DFT results

[PBEsol] Cu2InAl3 intermetallic [Fmm2], (110) surface plane, 8.6-Å-thick slab: E_surf = 1.06 J/m2
[r2SCAN] cobalt palladium silicide (CoPdSi2) [P2_1], (100) surface plane, 9.2-Å-thick slab (remark: doubtful: it includes the strain energy of another functional's geometry): E_surf = 0.92 J/m2
[MACE-MPA-0 (machine-learned potential)] Pb2SSe [R-3m], (11-20) surface, 6.5 Å film: E_surf = 0.44 J/m2
[LDA] (101)-oriented θ-Al2Cu surface [I4/mcm], 9.5-Å-thick slab (remark: doubtful: it includes the strain energy of another functional's geometry): E_surf = 1.38 J/m2
[CHGNet 0.3.0 (machine-learned potential)] (001)-oriented beta-tin Si surface, 6.6-Å-thick slab: E_surf = 0.41 J/m2; vs lab value: Si (Fd-3m): surface energy = 1.23 J/m² ({111} implied)
[PBE] (111)-oriented Au surface, 7.1-Å-thick slab (remark: doubtful: it includes the strain energy of another functional's geometry): E_surf = 0.58 J/m2; vs lab value: Au (Fm-3m): mean surface energy = 1.41 J/m² (at melting point, in vacuum, zero creep)
[r2SCAN] FeB-type HfSi [Pnma], (100) surface, 3.4 Å film: E_surf = 2.56 J/m2
[LDA] wurtzite MgTe [P63mc], (10-10) surface, 7.9 Å film: E_surf = 0.38 J/m2
[EAM (force field)] (110)-oriented B2 MgAg surface [Pm-3m], 9.3-Å-thick slab: E_surf = 0.53 J/m2
[CHGNet 0.3.0 (machine-learned potential)] marcasite-type RuP2 [Pnnm], (010) surface, 11.7 Å film: E_surf = 0.52 J/m2
[EAM (force field)] CoNiCu intermetallic [Imm2], (100) surface plane, 6.2-Å-thick slab: E_surf = 2.01 J/m2
[r2SCAN] (11-20)-oriented rhombohedral Sb surface [R-3m], 6.6-Å-thick slab (remark: doubtful: it includes the strain energy of another functional's geometry): E_surf = 0.44 J/m2
[PBEsol] (001)-oriented gamma-TaNO surface, 6.4-Å-thick slab: E_surf = 1.27 J/m2
[PBEsol] molybdenum oxide (MoO2) [Fd-3m], (001) surface plane, 8.1-Å-thick slab: E_surf = 0.03 J/m2
[LDA] (11-20)-oriented InGaNSb surface [P3m1], 7.8-Å-thick slab (remark: doubtful: it includes the strain energy of another functional's geometry): E_surf = 0.35 J/m2
[PBE] hcp Al [P63/mmc], (10-10) surface, 12.4 Å film: E_surf = 0.85 J/m2; vs lab value: Al (Fm-3m): mean surface energy = 1.14 J/m² (in ultra high vacuum or helium)
[PET-MAD-S 1.6+D3(BJ) (machine-learned potential)] (11-20)-oriented 4H-ZnS surface [P6_3mc], 3.8-Å-thick slab: E_surf = 0.58 J/m2
[SevenNet-l3i5+D3(BJ) (machine-learned potential)] (010)-oriented monoclinic HfO2 surface [P2_1/c], 10.4-Å-thick slab: E_surf = 2.64 J/m2
[MACE-MPA-0 (machine-learned potential)] nickel zinc selenide (NiZnSe2) [R-3m], (11-20) surface plane, 7.2-Å-thick slab: E_surf = 0.47 J/m2
[PBEsol] Cu2S [P43212], (001) surface, 5.2 Å film: E_surf = 0.61 J/m2
[MACE-MPA-0 (machine-learned potential)] Li2GaAlO4 [C2/m], (010) surface, 4.3 Å film: E_surf = 1.77 J/m2
[PET-OMat-S (machine-learned potential)] Hf4CN2 [I4/mmm], (100) surface, 11.2 Å film: E_surf = 1.57 J/m2
[MACE-MPA-0 (machine-learned potential)] (110)-oriented GeSiO4 surface [C222_1], 10.1-Å-thick slab: E_surf = 1.06 J/m2
[PBE] niobium oxide (NbO) [Pm-3m], (110) surface plane, 10.9-Å-thick slab (remark: doubtful: it includes the strain energy of another functional's geometry): E_surf = 2.05 J/m2